Compound; Symmetry; Method; Remark; Result
I41md NbP(101) on R-3m Ba3As2O8(0001); -; r2SCAN+rVV10 with HSE06 band edges; this method failed a lab check: a barrier's change between two metals on one substrate; "φ_Bn 4.03 eV; φ_Bp 2.24 eV"
Pd2Si(10-10) on top of Sr(10-10), lattice match 2; -; r2SCAN+rVV10; -; "shortest nearest-neighbour distance across the interface 2.85 Å; junction contact potential 2.02 eV"
Pnma MoO3(100) on F-43m GaAs(110); -; r2SCAN+rVV10; -; "ideal work of separation (W_sep) 0.411 J m⁻²; shortest nearest-neighbour distance across the interface 2.01 Å; interfacial dipole 1.23 eV"
P4/nmm ZrSiSe(001) on I4/mcm Fe2B(001); -; r2SCAN+rVV10; -; "ideal work of separation (W_sep) 1.72 J m⁻²; shortest nearest-neighbour distance across the interface 2.65 Å; junction contact potential 0.127 eV"
Cmc21 BaZnF4(010) on Cmc21 Sr2Nb2O7(010); -; r2SCAN+rVV10; -; "ideal work of separation (W_sep) 0.673 J m⁻²; shortest nearest-neighbour distance across the interface 2.44 Å; interfacial dipole 0.0230 eV"
NbAs(101) on top of BPO4(100); -; r2SCAN+rVV10; this method failed a lab check: work of separation; ideal work of separation (W_sep) 0.380 J m⁻²
P42/mnm GeO2(100) on Pnma ScAlO3(001); -; r2SCAN+rVV10; -; "ideal work of separation (W_sep) 3.11 J m⁻²; shortest nearest-neighbour distance across the interface 1.79 Å; interfacial dipole 2.14 eV"
KCl(100) on top of MgTe(10-10); -; r2SCAN+rVV10; -; "ideal work of separation (W_sep) 0.337 J m⁻²; shortest nearest-neighbour distance across the interface 2.44 Å; interfacial dipole -1.99 eV"
TaTi3C4; Pm-3m; r2SCAN meta-GGA; -; formation energy from the elements -0.96 eV per atom
ZnF2(110) on top of InGaSb2(100) [zincblende (110)], lattice match 2; -; r2SCAN+rVV10; -; "ideal work of separation (W_sep) 0.392 J m⁻²; shortest nearest-neighbour distance across the interface 2.31 Å; interfacial dipole 0.436 eV"
In2O3(110)/Y2O3(110) heterostructure; -; r2SCAN+rVV10 with HSE06 band edges; -; "VBO (In2O3 − Y2O3) 0.162 eV; CBO (In2O3 − Y2O3) -2.91 eV"
HfK2O3; Pnma; r2SCAN meta-GGA; -; "ρ 4.79 g/cm³; decomposition energy (negative if stable) 6 meV/atom; cohesive energy E_c 5.50 eV per atom"
Sn on InP(001); -; r2SCAN meta-GGA; -; interface energy 0.433 J m⁻²
RbTmO2(0001) on top of MoSe2(0001); -; r2SCAN+rVV10; -; "ideal work of separation (W_sep) 0.327 J m⁻²; shortest nearest-neighbour distance across the interface 3.73 Å; interfacial dipole -2.92 eV"
Cu(100) contact on InVO4(011); -; r2SCAN+rVV10 with HSE06 band edges; this method failed a lab check: a barrier's change between two metals on one substrate; "φ_Bn 1.02 eV; φ_Bp 3.62 eV"
K3AuO(110) on top of InP(110); -; r2SCAN+rVV10; -; "ideal work of separation (W_sep) 0.292 J m⁻²; shortest nearest-neighbour distance across the interface 3.14 Å; interfacial dipole -2.17 eV"